Simulation summary

Task: estimate the r2SCAN on HSE06 geometries result for the point defect Pb_Si in β-Si₃N₄ (charge -1, spin 1/2, about Cs symmetry, nucleus: Si with 4 N at 1.65 to 1.76 Å, 3.04 Å from the atom with the most spin, mean of 2 alike) (remark: this charge is never the stable one; the isotropic part lacks core polarization).
Answer: isotropic ²⁹Si hyperfine coupling a 8.51 MHz and axial ²⁹Si hyperfine coupling b (A∥ = a + 2b) -0.74 MHz

Task: estimate the r2SCAN on HSE06 geometries result for the Mg_Si–Sc_Si pair in 4H-SiC (4H polytype, charge 0, spin 3/2, on the hexagonal site of Si and the quasi-cubic site of Si, about Cs symmetry, nucleus: Si with 4 C at 1.82 to 1.89 Å, 1.82 Å from the atom with the most spin, mean of 2 alike) (remark: the ground state is unsure; the isotropic part lacks core polarization).
Answer: isotropic ²⁹Si hyperfine coupling a 9.28 MHz and axial ²⁹Si hyperfine coupling b (A∥ = a + 2b) 0.19 MHz

Task: estimate the HSE result for Ga on Si's site next to Zr on Si's site in alpha-quartz SiO2 (P3221) (charge 0, spin 1/2, about C1 symmetry, nucleus: Si with 4 O at 1.60 to 1.62 Å, 4.84 Å from the atom with the most spin) (remark: HSE06, which gave the structure, may spread the hole too far; the isotropic part lacks core polarization).
Answer: isotropic ²⁹Si hyperfine coupling a 0.62 MHz and axial ²⁹Si hyperfine coupling b (A∥ = a + 2b) -0.13 MHz

Q: What does DD-PBE0 on HSE06 geometries give for the C_N–P_Si pair in Si₂N₂O (Cmc2₁) (charge -1, spin 1/2, about C1 symmetry, nucleus: Si with 1 O at 1.63 Å and 3 N at 1.73 to 1.75 Å, 2.99 Å from the atom with the most spin) (remark: this charge is never the stable one; the isotropic part lacks core polarization)?
A: The isotropic ²⁹Si hyperfine coupling a is 7.37 MHz and the axial ²⁹Si hyperfine coupling b (A∥ = a + 2b) is -1.07 MHz.

Q: What does r2SCAN on HSE06 geometries give for the Si_Hf–Hᵢ pair in HfSiO₄ (I4₁/amd) (charge 0, spin 1/2, about C1 symmetry, nucleus: Si with 3 O at 1.68 to 1.74 Å, part of the defect and with the most spin) (remark: this charge is never the stable one; the isotropic part lacks core polarization)?
A: The isotropic ²⁹Si hyperfine coupling a is -2031 MHz and the axial ²⁹Si hyperfine coupling b (A∥ = a + 2b) is -56.9 MHz.

Task: estimate the r2SCAN on HSE06 geometries result for the Ge_Si–S_Si pair in c-Si (charge +1, spin 1/2, about C3v symmetry, nucleus: Si with 4 Si at 2.35 to 2.36 Å, 3.87 Å from the atom with the most spin, mean of 6 alike) (remark: the isotropic part lacks core polarization).
Answer: isotropic ²⁹Si hyperfine coupling a -6.55 MHz and axial ²⁹Si hyperfine coupling b (A∥ = a + 2b) -0.61 MHz

Task: estimate the PBEsol on HSE06 geometries result for the point defect Ag_Si in zinc-blende Si₀.₅Ge₀.₅ (an ordered alloy, charge 0, spin 1/2, about Cs symmetry, nucleus: Si with 4 Ge at 2.36 to 2.40 Å, 4.78 Å from the atom with the most spin) (remark: not the lowest state that a search found; not HSE06's ground state; may be spin-contaminated; sensitive to the k-mesh; rough, as it's sensitive to the k-mesh; the isotropic part lacks core polarization).
Answer: isotropic ²⁹Si hyperfine coupling a 5.35 MHz and axial ²⁹Si hyperfine coupling b (A∥ = a + 2b) 1.32 MHz

Q: What does r2SCAN on HSE06 geometries give for the Al_Si–F_O pair in zircon (ZrSiO₄) (charge -1, spin 1/2, about Cs symmetry, nucleus: Si with 4 O at 1.61 to 1.63 Å, 3.67 Å from the atom with the most spin, mean of 2 alike) (remark: the isotropic part lacks core polarization)?
A: The isotropic ²⁹Si hyperfine coupling a is -0.91 MHz and the axial ²⁹Si hyperfine coupling b (A∥ = a + 2b) is -0.67 MHz.